Computed values

* 4H-silicon carbide (space group P6$_3$mc, #186), Sc$_{Si}$–F$_{i}$, most stable geometry for each charge state: HSE06 (remark: not checked against measurements) change in charged-state formation energy at E$_F$ = VBM, q = -2, hydrostatic ΔV/V = -1.5% 393 meV, change in charged-state formation energy at E$_F$ = VBM, q = -2, hydrostatic ΔV/V = +1.5% -384 meV, E$_{form}$(ε$_{biax}$ = -2%) − E$_{form}$(ε$_{biax}$ = 0), (001) plane, q = -2, E$_F$ = E$_V$ 935 meV, E$_{form}$(ε$_{biax}$ = +2%) − E$_{form}$(ε$_{biax}$ = 0), (001) plane, q = -2, E$_F$ = E$_V$ -1271 meV, ΔE$_{form}$ (-1% strain, uniaxial stress ∥ [100], q = -2, E$_F$ at VBM, most stable orientation) 54 meV, ΔE$_{form}$ (+1% strain, uniaxial stress ∥ [100], q = -2, E$_F$ at VBM, most stable orientation) -334 meV
* tetragonal P42/nmc Hf$_{0.5}$Zr$_{0.5}$O$_2$ with La substituting 6.25% of the cation sites and H substituting 3.12% of the anion sites, stress-free, Hf$_{15}$Zr$_{15}$La$_2$O$_{62}$H$_2$ SQS supercell, one configuration: HSE06 (remark: the same calculation in r2SCAN+rVV10 missed its lab check; the tetragonal cell is distorted, and is tetragonal only on average; linear only in small fields) ε$_r$^S (static, mean) 51.3, minimum principal static dielectric constant (clamped, constant strain) 23.4, intermediate principal value of the clamped static dielectric tensor 54.0, highest principal static relative permittivity at constant strain 76.4
* fluorinated anatase TiO$_2$ (101) slab with 10.3 F atoms per square nanometre, reaction Ti(HCOO)3* + F* + HCOOH(g) → Ti(HCOO)4* + HF(g) at a top Ti atom (originally bonded to 4 O and 2 F), surface area of 1.16 nm² per cell: r2SCAN+rVV10 (remark: not checked against measurements) reaction energy of the ligand uptake step 0.42 eV
* pristine W(110), surface W atom (bonded to 10 W, and to N of the adsorbate; 0.2 Å above the adsorbate-free surface's top heavy atom; one of 3 alike) beside intact adsorbed SiH(NMe2)3, 0.88 nm⁻² coverage: r2SCAN on r2SCAN+rVV10 geometries (remark: at best metastable, as a reacted form is lower) ground-state Bader charge of W 0.27 e, QTAIM charge of W in the presence of the core hole, including the hole's charge -0.34 e, range (max − min) of W 4f7/2 shifts over like atoms in the initial-state approximation 0.14 eV
* amorphous mixed oxide of indium, gallium and zinc in the atomic proportions 2:1:2, O atom (of those within 4 Å) whose 1s level changes most at an O vacancy (charge 0): r2SCAN with a full core hole (remark: such values missed their lab check; a learned potential made the glass; some sites may ionize in a larger cell; some sites include a lasting rearrangement of the glass) ⟨ΔE$_{centroid}$⟩ (O K-edge XAS, same atom with defect minus without, mean over the 3 sites bonded to 1 In and 2 Ga) -0.06 eV
* amorphous InGaO_x (In/Ga = 1/5), O atom (bonded to 1 In and 2 Ga; 3.06 Å from the defect) at an O vacancy (charge 0; the missing O was bonded to 1 In and 2 Ga; nearest metals Ga at 1.5 Å, Ga at 1.7 Å, In at 2.2 Å, Ga at 3.5 Å and Ga at 3.6 Å): r2SCAN (remark: not checked against measurements; a learned potential made the glass; with the core hole its sign may differ) O 1s binding energy shift in the initial-state approximation, relative to the O mean in the pristine film -0.67 eV, initial-state oxygen 1s core-electron binding energy minus that of the same atom without the defect 0.08 eV
* amorphous GaZnO_x (Ga/Zn = 5/1), O atom (bonded to 3 Ga; 3.07 Å from the defect) at an O vacancy holding one H (charge -1; as H on metal; the missing O was bonded to 3 Ga; nearest metals Ga at 1.5 Å, Ga at 1.5 Å, Ga at 1.8 Å, Ga at 3.3 Å and Ga at 3.5 Å): r2SCAN (remark: such values missed their lab check; a learned potential made the glass; metals trap two of the electrons) NQCC C_Q for ¹⁷O 5.75 MHz, EFG tensor asymmetry 0.12
* one Rh atom inserted into an a-C:H network containing 36% hydrogen, average of the lowest-energy sites of the cells: r2SCAN+rVV10 on r2SCAN geometries (remark: not checked against measurements; the glass is a bond-switching model) (0/+1) thermodynamic transition level above the valence band edge 0.00 eV, acceptor ionization energy (−1/0) 1.90 eV